Simulation summary

Task: estimate the HSE06 hybrid DFT result for a (101) film of FeAu4 (about 8 Å thick ({551} on the underlying cubic axes), with Cu for the outermost Au).
Answer: work function 4.63 eV

Q: What does optB86b-vdW give for tetragonal SrMgPdGe2 (I-4m2)?
A: The theoretical band gap is 0.00 eV.

Q: What does HSE06 hybrid DFT give for tetragonal CaPb2SnTe4 (P4/mmm)?
A: The lattice constant a is 4.560 Å, the lattice constant c is 12.92 Å, the density is 6.697 g/cm³, the mean distance to the nearest neighbour is 3.220 Å and the mean distance from Ca to its 6 nearest neighbours is 3.230 Å.

Q: What does mBEEF give for a neutral N interstitial in Mg3Y3IrPt2 (P31m) (27-atom cell)?
A: The density of states within about 0.4 eV of the Fermi level is 0.545 states/eV per atom.

Task: estimate the MACE-MPA-0 (machine-learned potential) result for B substituting for Zn in MgZnRhO₄ (Imma) (1 in 4).
Answer: substitution energy -1.89 eV

Task: estimate the HSE06 hybrid DFT result for orthorhombic CaPbSn2O6 (Amm2).
Answer: theoretical widest gap near the Fermi level 3.208 eV and theoretical gap between filled and empty levels 3.208 eV

Q: What does SevenNet-l3i5 (machine-learned potential) give for Sn(Zn) in tetragonal Y4Au3Zn (P4/mmm) (1 in every 4 substituted)?
A: The substitution energy is -0.76 eV.

Q: What does HSE06 hybrid DFT give for the (001) surface of Pd2Te (I4/mmm) (12.3 Å film) (remark: doubtful: it includes the strain energy of another functional's geometry)?
A: The surface energy is 1.04 J/m².

Q: What does r2SCAN+D3(BJ) give for a neutral Si vacancy in Pd8Si2S (P-1) (33-atom cell, from the pure elements) (remark: doubtful: it includes the strain energy of another functional's geometry)?
A: The formation energy is 3.06 eV.

Task: estimate the DFT (PBEsol) result for NbW2Mo4 (Fmmm).
Answer: elastic Debye temperature 412.3 K

Task: estimate the AM05 result for neutral C(i) in trigonal Ta3MoC2 (P3m1) (24-atom supercell).
Answer: density of states within about 0.4 eV of the Fermi level 0.361 states/eV per atom

Task: estimate the MEAM (force field) result for the L12 trinickel aluminide(311) surface (4.2-Å-thick slab).
Answer: surface energy 2.06 J/m²

Q: What does HSEsol give for alpha-tin (Fd-3m)?
A: The density of states within about 0.4 eV of the Fermi level is 0.035 states/eV per atom.

Q: What does HSE06 hybrid DFT give for the hexagonal MgSc4C2S(11-20) surface (P-6m2) (8.4-Å-thick slab) (remark: doubtful: it includes the strain energy of another functional's geometry)?
A: The surface energy is 1.54 J/m².

Task: estimate the DFT (PBEsol) result for Cu3Pd3Au6In4 (Fmmm).
Answer: formation energy -0.23 eV per atom

Task: estimate the SevenNet-l3i5 (machine-learned potential) result for tetragonal LaAuZn2In (I-4m2).
Answer: lowest optical phonon at the zone centre (negative if imaginary) 47.88 cm⁻¹

Q: What does HSE06 hybrid DFT give for the orthorhombic AlSiP3(001) surface (Pnma) (6.1-Å-thick slab)?
A: The mean distance to the nearest neighbour is 2.263 Å, the distance between the film's outermost nuclei is 4.858 Å and the shortest distance between two atoms is 2.185 Å.

Task: estimate the DFT (PBEsol) result for tetragonal W2IrPt (P4/mmm).
Answer: density of states within about 0.2 eV of the Fermi level 0.572 states/eV per atom, mean Fermi velocity 5.015 10⁵ m/s, shear modulus (Hill average) 188.9 GPa, Young's modulus (Hill average) 479.0 GPa, elastic constant C11 712.8 GPa and elastic constant C12 90.82 GPa

Task: estimate the vdW-DF-cx result for Y substituting for Ca in Ca2PtAu (Fm-3m) (1 in 16).
Answer: density of states within about 0.4 eV of the Fermi level 0.472 states/eV per atom

Task: estimate the DFT (PBEsol) result for monoclinic Zn6S5Se (C2).
Answer: theoretical band gap 1.90 eV

Q: What does HSE06 hybrid DFT give for orthorhombic Hf3Ti2In (Cmmm)?
A: The theoretical band gap is 0.00 eV.

Q: What does PET-OMat-S (machine-learned potential) give for neutral V(Se) (site 2 of 5) in trigonal HfPt3Se5Te3 (P3m1) (36-atom cell, μ_i = μ_i(pure element)) (remark: doubtful: it includes the strain energy of another functional's geometry)?
A: The formation energy is 1.58 eV.

Task: estimate the PET-OMat-S (machine-learned potential) result for Sb(Co) in tetragonal dicobalt boride (Co2B) (I4/mcm) (1 in every 16 substituted).
Answer: substitution energy 2.55 eV

Task: estimate the HSE06 hybrid DFT result for the triclinic ordered Cd0.6Hg0.4S0.2Te0.8(010) surface (P1) (6.7-Å-thick slab).
Answer: electron affinity 3.73 eV

Q: What does DFT (PBEsol) give for neutral V(Sr) in tetragonal Sr2ScSbO6 (I4/m) (30-atom cell, μ_i = μ_i(pure element)) (remark: doubtful)?
A: The formation energy is 9.30 eV.

Task: estimate the r2SCAN meta-GGA result for the tetragonal V5MoFe4(110) surface (P4/mmm) (4.1-Å-thick slab) (remark: doubtful).
Answer: density of states within about 0.2 eV of the Fermi level 0.850 states/eV per atom, spin polarisation near the Fermi level 18.06 % and largest spin moment on one atom 2.658 μB

Q: What does r2SCAN meta-GGA give for the tetragonal Sc2FeAg(110) surface (P4/mmm) (8.8-Å-thick slab) (remark: doubtful)?
A: The density of states within about 0.2 eV of the Fermi level is 0.872 states/eV per atom.

Q: What does r2SCAN+SOC give for a neutral Se-on-Zr antisite (next to 1 S, 4 Se and 1 Te) in a sheet of Zr3S2Se3Te (27-atom cell, from the pure elements) (remark: doubtful: it includes the strain energy of another functional's geometry)?
A: The formation energy is 5.57 eV.

Q: What does r2SCAN+SOC give for neutral V(Mo) in tetragonal ordered W0.75Mo0.25GeSi (P4mm) (48-atom cell, μ_i = μ_i(pure element)) (remark: doubtful: it includes the strain energy of another functional's geometry)?
A: The formation energy is 3.65 eV.

Task: estimate the PET-OMat-S+D3(BJ) (machine-learned potential) result for cubic TiAuTl (F-43m).
Answer: bulk modulus 106 GPa

Task: estimate the rev-vdW-DF2 result for Sc(Ta) in monoclinic TaW4Mo (P21/m) (1 in every 4 substituted) (remark: doubtful: it includes the strain energy of another functional's geometry).
Answer: substitution energy 0.81 eV

Task: estimate the OFR2 result for Ru(Rh) in skutterudite rhodium triphosphide (1 in every 8 substituted).
Answer: density of states within about 0.4 eV of the Fermi level 0.124 states/eV per atom